monoclinic Zn3S2Se (Cm, No. 8) / vdW-DF2 / formation energy per atom: -0.96 eV atom⁻¹
hexagonal Cs2Zn3N2O (P6/mmm, No. 191) / PBE+D3(BJ) / formation energy per atom: 0.05 eV atom⁻¹
tetragonal TiMoRu3Ir3 (P4mm, No. 99) / PBEsol / formation energy per atom: -0.33 eV atom⁻¹
orthorhombic CuCrVO4 (Imma, No. 74) / PBE+U / formation energy per atom: -1.85 eV atom⁻¹
trigonal Sn4ZrSe10 (P-3m1, No. 164) / LAK (remark: doubtful: it includes the strain energy of another functional's geometry) / formation energy per atom: -0.54 eV atom⁻¹
Sr2BiTaO6 (P4/mmm) / LDA / formation energy per atom: -2.65 eV atom⁻¹
cubic Zn2Ge (Fm-3m, No. 225) / r2SCAN / formation energy per atom: 0.08 eV atom⁻¹
Si2CO6 (C222) / r2SCAN / formation energy per atom: -2.24 eV atom⁻¹